{"formula": "Si(100)-(2×1), with one H on each dimer atom", "case": "etch step (*Si)2SiCl2 + Cl2(g) → (*Si)SiCl3 + *SiCl (Cl2 breaking the Si-Si back bond; once the site has reacted with 1 HCl), 1.18 nm² cell", "xc": "HSE06-D3(BJ)//r2SCAN+rVV10", "remark": "not checked against measurements", "E_ads of the reactant prior to reaction (more negative = stronger binding) [eV]": -0.27, "energy change from the separated reactants to the product [eV]": -2.06, "reaction energy ΔE = E(product) − E(separated reactants), most favorable site found [eV]": -2.45}
{"formula": "α-cristobalite SiO₂(101) with single silanols (one OH per surface Si) at 4.9 per nm²", "case": "reaction O-H* + RuCpEt(CO)2 → O-Ru(C5H5)(CO)2* + C2H6 (first ligand exchange), surface cell area 1.63 nm²", "xc": "HSE06-D3(BJ)//r2SCAN+rVV10", "remark": "not checked against measurements", "adsorption energy before reaction, E(adsorbed) − E(separated) [eV]": -0.78, "reaction energy after desorption of the gaseous product, relative to the separated reactants [eV]": -0.72, "reaction energy ΔE, separated reactants → separated products, at the most favorable site found [eV]": -0.80, "product-complex energy relative to the separated reactants (products adsorbed, not yet desorbed) [eV]": -0.95, "ΔE_des of the gaseous product [eV]": 0.22}